Calculated properties

monoclinic HfO2 [P21/c], Sc on Hf's site next to interstitial Li
functional: r2SCAN
E_bind (Sc_Hf^{-1} + Li_i^{+1} ⇌ (Sc_Hf–Li_i)^{0}, isolated defects minus complex): 0.54 eV